Calculated properties

bare cubic TaN(100), distorted, Cl atom (bonded to Ta of the surface; Cl-surface Ta 2.35 Å) of reacted Cl2 (split into 2 × Cl (on Ta)), coverage 0.65 per nm² by r²SCAN ΔSCF on r²SCAN+rVV10 geometries (remark: its lab check passed, but had no case like this; the thin slab distorts; the surface is metastable, as it has a lower form; the slab is probably too thin, so it may be 0.4 eV off; other products may be lower) -> Fermi-referenced Cl 2p3/2 XPS binding energy calibrated to a single measured peak 199.09 eV
Zr2Ni2In [P4/mbm, tetragonal], r2SCAN-relaxed structure by r²SCAN + spin-orbit coupling + Boltzmann transport with a constant mean free path (remark: the same calculation in r2SCAN missed its lab check; so anisotropic that a polycrystal's value can lie far from the mean) -> low-field ordinary Hall constant at 295 K for a field applied along the a direction (positive if hole-like) 1.11 ×10⁻¹⁰ m³/C, initial slope dρ_H/dB of the ordinary Hall resistivity at 295 K for B ∥ c (negative if electron-like) 9.16 ×10⁻¹⁰ m³/C, direction-averaged ordinary low-field Hall coefficient RH at 295 K (negative for electrons) 3.79 ×10⁻¹⁰ m³/C
amorphous In-Ga-Zn oxide (In:Ga:Zn = 5:1:6), O atom (bonded to 3 In and 1 Zn; 3.21 Å from the defect) at an O vacancy holding one H (charge +1; as H on metal; the missing O was bonded to 1 In, 1 Ga and 2 Zn; nearest metals Zn at 1.9 Å, In at 2.0 Å, Ga at 2.9 Å, Zn at 3.5 Å and Zn at 3.6 Å) by r2SCAN (remark: such values missed their lab check; a learned potential made the glass; includes a lasting rearrangement of the glass; the sign means little, as η is near 1) -> ¹⁷O quadrupole coupling constant (C_Q) 2.31 MHz, asymmetry ηQ of the quadrupole coupling tensor 0.99
amorphous In-Zn oxide (In:Zn = 1:3), H atom (of a hydroxyl; nearest O at 0.976 and 2.03 Å; its O has Zn at 2.09 Å (which has 4 O), Zn at 2.13 Å (5 O), In at 2.19 Å (6 O)) at interstitial H (charge -1; as a hydroxyl; nearest metals Zn at 2.3 Å, Zn at 2.5 Å, Zn at 2.6 Å, In at 2.7 Å and Zn at 3.0 Å) by HSE06 on r²SCAN geometries (remark: such values missed their lab check, which had only other elements; a learned potential made the glass; it may ionize in a larger cell; metals trap two of the electrons, and in HSE06 such forms are almost never as stable as charge +1) -> ²H NMR quadrupolar coupling parameter C_Q 0.270 MHz, asymmetry ηQ of the quadrupole coupling tensor 0.04
gas-phase dissociation Ti(OtBu)3⁻ → Ti(OtBu)2⁻ + OtBu by ωB97M-V//ωB97X-D3(BJ) (remark: not checked against measurements) -> energy change on dissociation at 0 K 4.24 eV
4H-silicon carbide, diffusion of the Sb_Si-V_Si complex, path: the lowest for long-range travel, charge -2 by r2SCAN (remark: a rival form or path lies close; the supercell may bias an open shell's anisotropy; not checked against measurements) -> ∂Em/∂ε_biax in the (001) plane, tensile strain positive 67 meV/%, lower limit over orientations of the slope of hopping barrier versus tensile strain, uniaxial loading along [100] -51 meV/%, upper limit over orientations of the slope of hopping barrier versus tensile strain, uniaxial loading along [100] 182 meV/%
niobium disilicide (10-11) surface [P6422, hexagonal], outer planes as cut: Nb/NbSi/Si/Si at depths of 0.0/0.6/1.1/1.7 Å by r²SCAN+rVV10//rev-vdW-DF2 (remark: not checked against measurements) -> WF 3.6 eV; vs measured: NbSi2 (P6222): work function 4.19 eV (298 K)
the 180° domain wall on (31-40) in wurtzite GaN, an IDB* with a kink every 3½ cells, whose step moves those kinks, at +3% biaxial strain across the polar axis by r²SCAN+rVV10 -> average length of the bonds formed by Ga within a ferroelectric domain 1.974 Å, d_mean(Ga) at the domain wall 1.971 Å, mean gallium bond length at the transition state of the moving domain wall 1.977 Å
rock-salt magnesia, strontium at the magnesium position, electrically neutral by r²SCAN + T-matrix and Boltzmann transport (remark: this method missed its lab check) -> κph (T = 300 K, n_def = 1 × 10¹⁷ cm⁻³) 53.7 W/mK, phonon thermal conductivity at 300 K and a defect density of 1 × 10¹⁸ cm⁻³ 53.4 W/mK, lattice thermal conductivity at 300 K for a defect concentration of 1 × 10¹⁹ cm⁻³ 50.9 W/mK, lattice heat conductivity for 1 × 10²⁰ defects per cubic centimetre at 300 K 39.3 W/mK, lattice thermal conductivity (LTC) with 1 × 10^21 defects/cm^3 at T = 300 K 18.9 W/mK
the aqueous half-reaction [SnCl4(H2O)2] + 2 e⁻ ⇌ [SnCl4]²⁻ + 2 H2O by PBE0-D3(BJ)/SMD//B3LYP-D4 with 12 explicit outer waters (remark: the method's mean absolute error on like measurements is 0.19 V; a species may have a lower form) -> standard reduction potential vs. SHE 0.14 V
IGZO [P2/m, monoclinic], interstitial oxygen next to aluminum at the gallium position, row-type Ga/Zn arrangement, net charge: 0, defect symmetry: Cs by r2SCAN -> bond length r(O–O) in the defect center 1.448 Å, average Al–O bond length over 5 bonds to the defect Al 1.845 Å, total spin moment m_spin 0 μB
α-quartz silicon dioxide, phosphorus at the silicon position next to fluorine at the oxygen position, spin-1/2 center with charge +1 and roughly C1 symmetry by r²SCAN on HSE06 geometries (remark: this charge is never the stable one) -> total fluorine spin population 0.00 electrons, total oxygen spin population 0.42 electrons, total phosphorus spin population 0.57 electrons, total silicon spin population 0.01 electrons
second transition state in the aqueous cleavage of the B-O bond of [B(OH)3-OSiH3]⁻ (a cluster model of borosilicate glass) by acid hydrolysis with H3O⁺, 3 further explicit waters, etchant at 1 mol/L, dissociative path; at this point: B-O forms by ωB97M-V/SMD//B3LYP-D4 -> intrinsic atomic orbital partial charge on the central boron atom 0.94 e, IAO charge on the leaving O -0.91 e, Wiberg bond order of the B–O bond being formed 0.27
pentatungsten trisilicide [I4/mcm, tetragonal], stoichiometric compound by r²SCAN + transition-state theory with r²SCAN vibrations (remark: this method missed its lab check on diffusion in compounds; leaves out a mechanism that could be faster; a lower path may exist) -> Ea of Si net-transport diffusivity (not tracer) at 300 °C, ∥ c 1.99 eV, base-10 logarithm of the net-transport diffusion coefficient of silicon along [001], as distinct from its tracer value, in cm²/s at 100 °C -30.0, base-10 logarithm of the net-transport diffusion coefficient of silicon along [001], as distinct from its tracer value, in cm²/s at 300 °C -20.7, base-10 logarithm of the net-transport diffusion coefficient of silicon along [001], as distinct from its tracer value, in cm²/s at 400 °C -18.1, c-axis diffusion prefactor D0 for net mass transport of Si (non-tracer) 0.0006 cm²/s, c-axis diffusion activation volume of Si for net transport, not tracer diffusion 0.86 atomic volumes
V_O centre in the near-interface region of the SiO2/4H-SiC(1-100) system, at a depth of 0.3 Å in amorphous SiO2 from interface 2, 2-fold coordinated by Si by HISS (remark: one site in one model; the same calculation in HSE06 missed its lab check) -> ε(+2/0) − E_VBM, 4H-SiC 0.50 eV
clean Ru(0001) surface, full inhibitor layer of pinacolborane (bound by HBpin → BC6H12O2* + ½ H2), in-plane cell area 1.57 nm², areal density of 2.5 molecules/nm² by r²SCAN+rVV10 -> maximum gap diameter in the layer after loss of its most weakly bound molecule 5.3 Å, van der Waals surface coverage 0.92, diameter of the largest pinhole in the layer 1.2 Å, mean h_top of the molecules, measured from the surface 5.7 Å